[PBEsol ΔSCF on r2SCAN+rVV10 geometries] amorphous SiO2 with 4.1 OH per nm², C atom (bonded to 3 H and O; one of 4 alike) of intact adsorbed Hf(OMe)4, coverage 0.69 per nm² (remark: its lab check passed, but had no case like this; one small patch, and a learned potential made the glass; the surface is metastable, as it has a lower form): core-level C 1s binding energy (from the vacuum level of the adsorbate-free surface, calibrated to one measured line) = 291.60 eV